First-principles data

| Compound | Space group | Method | Result |
|---|---|---|---|
| PdBi₂ | Fm-3m | r2SCAN+rVV10 | formation energy -0.22 eV/atom |
| double perovskite Sr₂YSbO₆ | - | r2SCAN meta-GGA | volume 14.1 Å³/atom |